First-principles data

Formula & Space group & Case & Functional & Remark & Result \\
\hline
NpNi2Ge2(100) slab & I4/mmm, No. 139 & film thickness 4.0 Å & SOGGA & not the ground state; doubtful: it includes the strain energy of another functional's geometry & γ_surf 1.73 J/m² \\
Fr4RbBr5 & Immm & - & PET-MAD-S 1.6+D3(BJ) (machine-learned potential) & doubtful: it relaxed to a cell whose proportions differ from the given one's by over 8% & formation energy per atom -2.04 eV/atom \\
MnFe2Co8Ni & Cmm2 & (010) surface, 10.5 Å film & DFT-PBEsol & - & magnetic moment 1.78 μB per atom \\
Hf2AsP & R-3m, No. 166 & - & DFT-PBEsol & - & D(E) averaged from about 0.4 eV below to about 0.4 eV above E_F 0.396 states/eV per atom \\
Hf2Sn2S5Se3 & P3m1, No. 156 & In substitutional on Sn (next to 3 S and 3 Se), sublattice concentration 1/6 & DFT-r2SCAN & - & theoretical widest band gap in the vicinity of the Fermi level 0.773 eV; theoretical gap between the highest occupied and lowest unoccupied levels 0.000 eV \\
LaLuO3 & P63/mmc, No. 194 & - & DFT-PBEsol & - & formation energy per atom -3.55 eV/atom \\
Ti2MnPt2PdAl2 & P-4m2, No. 115 & neutral Pt vacancy (next to 4 Al, 4 Mn and 4 Ti), 32 atoms/cell & DFT-PBEsol & - & D(E) averaged from about 0.4 eV below to about 0.4 eV above E_F 0.576 states/eV per atom \\
Sn2Si5C & Pm, No. 6 & B substitutional on C, sublattice concentration 1/4 & DFT-PBEsol & - & D(E) averaged from about 0.4 eV below to about 0.4 eV above E_F 0.244 states/eV per atom \\